HSE06 gives CdPbTa2O7 (Imma) an energy of mixing from Pb2Ta2O7 and Cd2Ta2O7 in the Fd-3m structure of -32.74 meV/atom. PBEsol+DMFT predicts that a slab model of the (111) surface of Ir3Rh (approximately 9 Å thick, with Co on the outermost Rh sites) has a largest lasting moment of a d shell in the paramagnet of 0.844 μB, a largest instantaneous moment of a d shell of 1.677 μB and a mass enhancement of the quasiparticles of 1.392. r2SCAN gives a neutral Ge-site vacancy (VGe) in Fe5Ge (P-3m1) (simulation box of 36 atoms) a mean outward shift of the defect site's first shell of neighbours of -0.150 Å and a largest shift of a host atom of 0.150 Å. SevenNet-l3i5 (machine-learned potential) predicts that Sr2SbAsO6 (C2/m) has a formation energy of -1.97 eV per atom.